First-principles data

formula  space group  system  method  result  observed
Pb4GeSn3  P2  -  DFT-r2SCAN  shortest bond length from Pb to its first coordination sphere 2.788 Å; maximum first-shell bond length around lead 2.969 Å  -
BiVSe4  P-6m2  -  DFT-HSE06  total magnetic moment per atom 0.18 μ_B/atom  -
Sc2CoFeO6  R3  -  PET-OMat-S (machine-learned potential)  modulus of rigidity (Hill average) 79.03 GPa; polycrystalline Young's modulus (Hill) 206.2 GPa; elastic stiffness coefficient c11 294.7 GPa; elastic stiffness coefficient c12 152.6 GPa; elastic stiffness coefficient c13 116.6 GPa; elastic stiffness coefficient c33 239.4 GPa  -
palladium (Pd)  Fd-3m  -  PET-OMat-S (machine-learned potential)  compression modulus 151 GPa  Pd (fcc, Fm-3m): bulk modulus 180 GPa
Pb2BiTaO6  R-3  -  SevenNet-0 (machine-learned potential)  lowest ω_opt(Γ) (< 0 if imaginary) -40.42 cm^-1  -
K6ZnTe4  P6_3mc  -  PBE+D3(BJ)  conduction-band effective mass 0.26 m₀  -
Zr3Si3N8  R3  ε_biax = -1.5% in the (0001) plane  DFT-PBEsol  conduction-band effective mass 1.16 m₀  -
Zn4S3Se  P3m1  pressurized to 3 GPa  HSE06@PBE  calculated minimum direct energy gap 2.890 eV  -